Formula, Symmetry, Case, measured, Functional, Result
hcp platinum, P63/mmc, -, "Pt (native platinum, Fm-3m): density 21.45 g/cm³", r²SCAN, mass density 20.96 g/cc; average distance from each atom to its closest neighbor 2.738 Å; lattice constant a 2.738 Å; lattice constant c 4.761 Å; mean bond length between the Pt site and its 12 nearest neighbours 2.798 Å
Cd3BeSSe3, P3m1, -, -, GGA-PBEsol, mass density 5.198 g/cc; average distance from each atom to its closest neighbor 2.459 Å; lattice constant a 4.067 Å; lattice constant c 13.72 Å; mean bond length between the Be site and its 4 nearest neighbours 2.354 Å
ZnIn2SnP4, Amm2, -, -, HSE, mass density 4.609 g/cc; average distance from each atom to its closest neighbor 2.459 Å
Lu4Co2NiZn, R-3m, -, -, r²SCAN, mass density 10.93 g/cc; average distance from each atom to its closest neighbor 2.807 Å; lattice constant a 4.656 Å; lattice constant c 22.86 Å; mean bond length between the Lu site and its 14 nearest neighbours 3.043 Å
Zn5Hg2Se7, R3m, -, -, HSE, mass density 6.114 g/cc; average distance from each atom to its closest neighbor 2.492 Å; lattice constant a 4.117 Å; lattice constant c 71.11 Å; mean bond length between the Zn site and its 4 nearest neighbours 2.491 Å
Rb2KCu3P2, R-3m, -, -, HSE, mass density 3.726 g/cc; average distance from each atom to its closest neighbor 2.724 Å; lattice constant a 5.956 Å; lattice constant c 20.13 Å; mean bond length between the P site and its 3 nearest neighbours 2.250 Å
TiIrCo4, F-43m, +2.4% [001] uniaxial strain, -, GGA-PBEsol, mass density 11.14 g/cc; average distance from each atom to its closest neighbor 2.431 Å; minimum first-shell distance around Ti 2.704 Å; longest Ti–X distance (X = first-shell neighbor) 2.846 Å; average strain perpendicular to the loading direction -0.753 %
Cu2SnSb, Amm2, -, -, GGA-PBEsol, mass density 8.414 g/cc; average distance from each atom to its closest neighbor 2.584 Å; lattice constant a 4.011 Å; unit-cell parameter b 3.805 Å; lattice constant c 9.506 Å; mean bond length between the Cu site and its 8 nearest neighbours 2.719 Å
NbCrW, P-4m2, -, -, r²SCAN, mass density 11.64 g/cc; average distance from each atom to its closest neighbor 2.593 Å; lattice constant a 5.135 Å; lattice constant c 7.111 Å; mean bond length between the Nb site and its 16 nearest neighbours 3.024 Å
C5H5F3GaN, P21/c, -, -, rVV10, mass density 2.167 g/cc; average distance from each atom to its closest neighbor 1.297 Å; lattice constant a 4.915 Å; unit-cell parameter b 15.53 Å; lattice constant c 8.812 Å; conventional-cell β 110.3 deg
LaCrCl2F4, I4/mmm, (110)-layered antiferromagnetic order, -, r²SCAN, mass density 3.055 g/cc; average distance from each atom to its closest neighbor 2.067 Å
Mg2Ir4InGe3, P-4m2, -, -, r²SCAN, mass density 10.84 g/cc; average distance from each atom to its closest neighbor 2.584 Å; lattice constant a 4.015 Å; lattice constant c 10.93 Å; mean bond length between the Mg site and its 16 nearest neighbours 3.236 Å